Calculated properties

We ran r2SCAN on Hf2Ni3Rh3 (Pmmm) and found that its mean Bader charge (Hf) is 1.70 e, its mean Bader charge (Ni) is -0.33 e and its mean Bader charge (Rh) is -0.81 e.
When LaZrIr (P4/nmm) is calculated with r2SCAN, the mean Bader charge (La) is 1.16 e, the mean Bader charge (Zr) is 1.42 e and the mean Bader charge (Ir) is -2.59 e.
When SrAl (R-3m) is calculated with r²SCAN+rVV10, the mean Bader charge (Sr) is 0.92 e and the mean Bader charge (Al) is -0.92 e.
We ran r2SCAN on Ca4Ta2O9 (Pbcn) and found that its mean Bader charge (Ca) is 1.59 e, its mean Bader charge (Ta) is 2.97 e and its mean Bader charge (O) is -1.36 e.
When C26H22O10 (P-1) is calculated with r²SCAN+rVV10, the mean Bader charge (C) is 0.32 e, the mean Bader charge (H) is 0.18 e and the mean Bader charge (O) is -1.23 e.
When MoFe14Ge (Cmmm) is calculated with r2SCAN, the mean Bader charge (Mo) is 0.27 e, the mean Bader charge (Fe) is 0.01 e and the mean Bader charge (Ge) is -0.47 e.
We ran r2SCAN on YCu4In8 (I4/mmm) and found that its mean Bader charge (Y) is 1.55 e, its mean Bader charge (Cu) is -0.24 e and its mean Bader charge (In) is -0.08 e.
We ran r2SCAN on Sc3(SeO3)4F (P63) and found that its mean Bader charge (Sc) is 2.19 e, its mean Bader charge (Se) is 2.13 e, its mean Bader charge (O) is -1.19 e and its mean Bader charge (F) is -0.81 e.
When La2Ni2Cu (P4/mbm) is calculated with r2SCAN, the mean Bader charge (La) is 1.24 e, the mean Bader charge (Ni) is -0.89 e and the mean Bader charge (Cu) is -0.69 e.
We ran r2SCAN on Lu5Ir3 (P63/mcm) and found that its mean Bader charge (Lu) is 1.47 e and its mean Bader charge (Ir) is -2.45 e.
We ran r2SCAN on Rb3Ho2TmO6 (C2/m) and found that its mean Bader charge (Rb) is 0.81 e, its mean Bader charge (Ho) is 2.12 e, its mean Bader charge (Tm) is 2.14 e and its mean Bader charge (O) is -1.47 e.
We ran r²SCAN+rVV10 on SrAg2Sb2 (I4/mmm) and found that its mean Bader charge (Sr) is 1.45 e, its mean Bader charge (Ag) is -0.15 e and its mean Bader charge (Sb) is -0.58 e.